r2SCAN+U+rVV10 gives monoclinic copper(II) hydrogen sulfate [P21/c, No. 14] an E_hull (compound itself excluded from the hull) of 15 meV per atom.

DFT (PBEsol) gives Ti13Si4B22 [Pmmm] an incompressibility of 236 GPa.

DFT (r2SCAN) gives the (10-2) surface of Ba2Th3O8 [P-1] a surface energy γ of 0.68 J m-2.

DFT (PBEsol) predicts that a neutral O monovacancy in monoclinic As3O12RbTh2 [C2/c, No. 15] has a change in total cell magnetization due to one vacancy of 0.00 μB.

r2SCAN+rVV10 predicts that cubic cesium astatide [Pm-3m, No. 221] has an incompressibility of 13 GPa.

DFT (r2SCAN) predicts that orthorhombic Al15Co12Li8Na [Cmmm, No. 65] has an incompressibility of 60 GPa.

DFT (r2SCAN) gives LaCu3Rh4O12 [Im-3] a net spin moment of 0.00 μB per atom.

DFT (r2SCAN) gives a tetragonal AcAs2Ni2(1 1 6) slab [I4/mmm, No. 139] (spin polarization neglected) a work function of 3.56 eV.

DFT (r2SCAN) predicts that rhombohedral C2MgN2Ti3 [R-3m, No. 166] has a volume of 10.0 A^3/atom.

DFT (r2SCAN) predicts that La3Pd3O11 [Pn-3] has a net spin moment of 0.06 μB per atom.

DFT (r2SCAN) gives hexagonal CsNi3S4 [P6/mmm, No. 191] a volume of 23.6 A^3/atom.

hybrid DFT (HSE06) predicts that orthorhombic Be2InLiTe4 [Pmn21, No. 31] has a volume of 27.1 A^3/atom.

DFT (r2SCAN) predicts that orthorhombic Ga2Ni5Zn3 [Cmmm, No. 65] has a formation enthalpy of -0.31 eV/atom.

r2SCAN+rVV10 gives orthorhombic Cd2MgSSe2 [Cmc21, No. 36] a formation enthalpy of -1.01 eV/atom.

DFT (r2SCAN) predicts that orthorhombic PdSSn [Pca21, No. 29] has a net spin moment of 0.00 μB per atom.

DFT (r2SCAN) predicts that tetragonal Co4NbP2 [P42/mnm, No. 136] has a density of 8.03 g/cm3, an E_hull (compound itself excluded from the hull) of 78 meV per atom, an atomization energy per atom of 5.09 eV/atom and a DOS at the Fermi level of 0.65 per eV per atom.

r2SCAN+rVV10 gives monoclinic S4TiTl4 [P21/m, No. 11] a formation enthalpy of -0.81 eV/atom.

r2SCAN+U gives rhombohedral Hf3O24P6W2 [R3, No. 146] a highest magnetic moment on any atom of 1.62 μB, a magnetization of 0.00 T and a magnetic energy difference ΔE = E_other − EFM (lowest-energy other order) of -45 meV per magnetic atom.

r2SCAN+U with independent particles and HSE06's gap, at 589 nm predicts that rhombohedral Fe3O8RhZn2 [R-3m, No. 166] (gap: HSE06, wavelength: 589, thickness: 500) has an index of refraction at λ = 589 nm (if hν is below the direct bandgap) of 2.39 and a birefringence at 589 nm (if below the direct band gap) of 0.143.

DFT (r2SCAN) gives cubic potassium bismuthate [Fd-3m, No. 227] a net spin moment of 0.00 μB per atom.

DD-r2SCANH gives Rb2NaTmF6 [I4/m] (remark: 4f levels left out) a calculated band gap Eg of 12.66 eV.

DFT (r2SCAN) predicts that monoclinic Bi4Hf3O18Rb7Ta [Pm, No. 6] has a formation enthalpy of -2.28 eV/atom.

DFT (r2SCAN) gives rhombohedral C18Nb13Yb6 [R-3m, No. 166] a net spin moment of 0.00 μB per atom.

DFT (r2SCAN) predicts that orthorhombic ordered Ga0.5Al0.5O [Pna21, No. 33] has a formation enthalpy of -2.29 eV/atom.

RPBE gives a cubic ordered In0.125Ga0.875Sb(1 1 0) slab [F-43m, No. 216] (remark: relaxed again to a volume 9% larger than its try's) an E_ads(C) from RPBE of 4.32 eV.

DFT (r2SCAN) gives monoclinic HfK2S3SeZn [Cm, No. 8] a density of 4.31 g/cm3, an E_hull (compound itself excluded from the hull) of 32 meV per atom and an atomization energy per atom of 4.09 eV/atom.

DFT (r2SCAN) gives cubic F6Hg2Mg2O [Fd-3m, No. 227] a volume of 12.4 A^3/atom.

hybrid DFT (HSE06) predicts that monoclinic As15CF79O [Cm, No. 8] has a calculated band gap Eg of 5.62 eV.

r2SCAN+rVV10 predicts that rhombohedral NaPSn [R3m, No. 160] has a formation enthalpy of -0.37 eV/atom.

hybrid DFT (HSE06) gives monoclinic AsB3P2 [Cc, No. 9] a calculated smallest direct band-gap energy Eg,dir of 2.62 eV and a calculated band gap in the presence of spin-orbit coupling of 1.85 eV.

DFT (r2SCAN) gives rhombohedral Ga2IrLi4Pt [R3m, No. 160] a volume of 13.3 A^3/atom.

DFT (r2SCAN) predicts that Ba16O15(O2) [I4/mmm] has a net spin moment of 0.00 μB per atom.